Simulation summary

compound; functional; d(ad–S), shortest, most stable site [Å]; had at the global-minimum site (zero at the clean surface's outermost atom) [Å]; Bader partial charge at the energetically preferred site [e]; absolute value of the Hirshfeld-projected spin moment on the adatom, most stable site [μB]
single Pt adatom on 3%-biaxially-tensile-strained monolayer MoS2; r2SCAN+rVV10; 2.29; 1.17; 0.09; 0.00